DFT results

According to r2SCAN on r2SCAN+rVV10 geometries, an O atom (bonded to C and Hf, and to Si of the surface) of intact adsorbed Hf(OMe)4 on amorphous SiO2 with 4.1 Si-CH3 per nm² (coverage 0.69 per nm²) (remark: one small patch, and a learned potential made the glass) has a ground-state q_Bader(O) of -1.34 e, a Bader charge of O with the core hole (hole charge included) of -0.79 e and an extra electrons in the adsorbate's Bader volumes with the core hole relative to the ground state (overestimate of charge transfer) of 0.16.